Calculated properties

| compound | symmetry | case | measured | functional | remark | result |
|---|---|---|---|---|---|---|
| Au4C6Se5S | P1 | - | - | PET-OMAD-S (machine-learned potential) | - | mean atomic volume 19.0 A^3/atom |
| tetragonal pentatantalum trisilicide | - | iron-on-tantalum substitution (site 3 of 3), 10% Fe | - | r²SCAN | - | N(E) within ~0.4 eV of EF 0.366 states/eV per atom; spin polarization around the Fermi energy 0.00 %; total spin magnetic moment of the cell 3.285 Bohr magnetons; highest spin moment of any atom 2.967 Bohr magnetons |
| B1 Rb1 S2 (10-10) | R-3c | 7.6 Å film | - | r²SCAN | - | calculated band-gap energy 3.14 eV |
| Sc3GeS2 | P-3m1 | Ta substituting for Sc (next to 6 S), 16.7% Ta | - | r²SCAN | - | N(E) within ~0.4 eV of EF 0.426 states/eV per atom |
| K1 Rb3 Se4 Th1 | P1 | - | - | HSE | - | mass density 3.896 g/cm^3; ⟨dNN⟩ 3.088 Å; unit cell dimension a 8.371 Å; lattice parameter b 9.131 Å; cell parameter along the c axis 10.25 Å; average nearest-neighbor distance around K (CN = 4) 3.283 Å |
| ZrGe2Si3N8 | Cc | neutral Si-on-Ge antisite (site 2 of 2), 28-atom cell, from the pure elements | - | HSE | - | formation energy -2.57 eV |
| ordered Ga₀.₈Al₀.₂P₀.₆Sb₀.₄ (010) | Cm | 6.1 Å film | - | HSE | - | E_vac − E_VBM 5.49 eV |
| α-phosphorus(V) nitride | C2/c | silicon-on-nitrogen substitution (site 3 of 3), 1 in 30 | - | DFT-LDA | - | total spin magnetic moment of the cell 1 Bohr magnetons; highest spin moment of any atom 0.242 Bohr magnetons |
| Al1 Ca2 Cu3 Ge4 | P-4m2 | - | - | optPBE-vdW | - | N(E) within ~0.4 eV of EF 0.281 states/eV per atom |
| Sr4O3F2 | C2/m | (001) surface, 15.3 Å film | - | r²SCAN | - | surface energy σ 0.36 J/m^2 |
| F6 Mo1 Zn1 (11-20) | R-3 | 7.8 Å film | - | r2SCAN+rVV10 | - | calculated band-gap energy 0.00 eV |
| α-germanium(II) telluride | R3m | beryllium-on-germanium substitution, 1 in 16 | undoped GeTe (R3m): optical gap 0.5 eV | HSE | - | calculated width of the largest electronic gap close to EF 0.818 eV; calculated E_LUMO − E_HOMO 0.818 eV |
| ordered Hf₁.₅Zr₁.₅GaO | Cm | - | - | HSEsol+SOC | doubtful: it includes the strain energy of another functional's geometry | excess enthalpy over a mechanical mixture of Cmcm Zr₃GaO and Cmcm Hf₃GaO 2.227 meV per atom |
| Ca1 Mg1 P2 Sr1 | Cmc2₁ | - | - | OFR2 | - | formation energy -1.17 eV/atom |
| TlPS3 | Immm | (110) surface, 20.5 Å film | - | HSE | - | E_vac − E_VBM 6.30 eV |
| Ba2CaS3 | Immm | (100) surface, 6.4 Å film | - | HSE | - | calculated band-gap energy 2.05 eV |